Computed values

| compound | system | method | Bader charge on C in the ground state [e] | Bader charge of C with the core hole (hole charge included) [e] | increase in the adsorbate's Bader electron population with the core hole (an overestimate of the charge transfer) | difference between the highest and lowest initial-state C 1s shifts of like atoms [eV] |
|---|---|---|---|---|---|---|
| α-cristobalite SiO$_2$(101) surface with 4.9 single silanol groups per nm² | C atom (bonded to 3 C and Ga; one of 3 alike) of intact adsorbed Ga(tBu)3, coverage 0.61 per nm² | r²SCAN on r²SCAN+rVV10 geometries | -0.22 | -1.07 | 0.07 | 0.15 |